Calculated properties

Crystal & Space group & Case & Method & Remark & Result \\
\hline
LiSc2OsO6 & P21/c & - & HSE & - & maximum local spin moment 2.194 μ_B \\
C$_4$H$_6$I$_2$N$_2$Zn & Cmcm & - & rVV10 & - & lowest optical-branch frequency at the BZ center (negative for an imaginary mode) -164.0 1/cm \\
AlO$_4$Ta & Cmcm & - & r²SCAN & - & formation energy from the elements -3.05 eV/atom \\
C$_4$H$_{12}$Br$_4$FeP & F$\bar{4}$3m & at 1.5 GPa & r2SCAN+D3(BJ) & - & directionally averaged hole effective mass (harmonic mean) 0.934 mₑ; maximum local spin moment 3.836 μ_B \\
C8H7BrO2 & P-1 & +1% biaxial strain in the (001) plane & HSE06+D3(BJ) & - & CBM effective mass 6.27 mₑ \\
AlAuZn$_2$ & P4/mmm & on the lattice of Ag2AuAl & GGA-PBEsol & - & mean nearest-neighbor separation 2.809 Å; mean distance between the zinc site and the 12 closest atoms 2.849 Å \\
CoNi & Pm-3m & - & GGA-PBEsol & - & average volume per atom 10.6 Å^3/atom \\
CdHgSn2S4 & I-42m & - & LDA & doubtful: it includes the strain energy of another functional's geometry & formation energy from the elements -0.33 eV/atom \\
ReSSe & P3m1 & - & rev-vdW-DF2 & - & density of states N(E) averaged over approximately E$_F$ ± 0.2 eV 0.887 states/eV per atom; Hill shear modulus 18.89 GPa; Young's modulus (Voigt–Reuss–Hill average) 49.09 GPa; elastic modulus C$_{11}$ 78.91 GPa; elastic modulus C$_{12}$ 10.17 GPa; elastic modulus C$_{13}$ 32.97 GPa \\
CsIO$_3$ & R3m & -1.6% biaxial strain in the (0001) plane & BLYP & - & lowest optical-branch frequency at the BZ center (negative for an imaginary mode) 65.39 1/cm \\
RbPtO6I & P-31c & - & OFR2 & doubtful: it includes the strain energy of another functional's geometry & relative energy E$_{rel}$ (reference: P312 ordering) 0.039 meV per atom \\
BiFeGa$_2$O$_6$ & R3 & - & TASK & not the ground state & total magnetic moment per atom 0.50 μ_B/atom \\
C$_5$CrMo$_2$W$_2$ & Amm2 & - & r²SCAN & - & d$_{max}$ from C to its first coordination shell 2.201 Å \\
CdF$_6$Pb & R$\bar{3}$ & - & r²SCAN & - & formation energy from the elements -2.11 eV/atom \\
Ba$_2$MgMnO$_6$ & Fm$\bar{3}$m & - & CHGNet 0.3.0 (machine-learned potential) & without LO-TO splitting & highest phonon wavenumber at q = 0 (without LO–TO splitting) 529 1/cm \\
Pt7Ni5 & Pmm2 & -2% biaxial strain in the (010) plane & GGA-PBEsol & - & average volume per atom 13.1 Å^3/atom \\
MgPtRuTa & F$\bar{4}$3m & - & MACE-MPA-0 (machine-learned potential) & - & formation energy from the elements -0.50 eV/atom \\
AlBa$_6$PbSb & P$\bar{6}$ & - & PET-OMat-S (machine-learned potential) & without LO-TO splitting & highest phonon wavenumber at q = 0 (without LO–TO splitting) 166 1/cm \\
Hf$_4$O & Pm$\bar{3}$m & - & LDA & doubtful: it includes the strain energy of another functional's geometry & formation energy from the elements -1.22 eV/atom \\
MnP$_2$Se$_2$ & P$\bar{3}$m1 & - & rev-vdW-DF2 & - & average volume per atom 19.7 Å^3/atom \\
Al$_6$BP$_6$Sb & R3m & - & HSE & - & theoretical E$_g$ 0.00 eV \\
C$_{16}$H$_{30}$Si$_2$ & P$\bar{1}$ & at 1 GPa & HSE06+D3(BJ) & - & theoretical E$_g$ 4.80 eV \\
N$_4$Sc$_3$Zr$_2$ & R$\bar{3}$m & - & PET-OMAD-S (machine-learned potential) & - & formation energy from the elements -1.87 eV/atom \\
O$_6$Pb$_2$SnZr & Pmm2 & +1% biaxial strain in the (001) plane & GW (G0W0@r2SCAN) & doubtful: the step to a band edge, which was taken from another method's bands, may not hold here & theoretical E$_g$ 3.47 eV \\